Simulation summary

r2SCAN run on LiAlGeS4 (I-4), (110) slab finished: surface formation energy = 0.63 J m⁻²
r2SCAN run on ZnBeO2 (Pna21), (100) surface finished: surface formation energy = 1.20 J m⁻²
r2SCAN run on ZnGeAsP (I2_12_12_1), (001) slab finished: surface formation energy = 0.83 J m⁻²
r2SCAN+rVV10 run on GeI3 (R-3), (10-17) surface finished: surface formation energy = 0.12 J m⁻²
r2SCAN run on Cu2ZnCl4 (I-42m), (001) slab (remark: may be polar) finished: surface formation energy = 0.93 J m⁻²
r2SCAN+rVV10 run on sulvanite Cu3VS4 (P-43m), (311) slab (remark: may be polar) finished: surface formation energy = 0.84 J m⁻²
r2SCAN+rVV10 run on As4S5 (tetraarsenic pentasulfide) (P2_1/m), (012) slab finished: surface formation energy = 0.19 J m⁻²
r2SCAN run on MnBe3 (P4/mmm), (212) slab finished: surface formation energy = 2.70 J m⁻²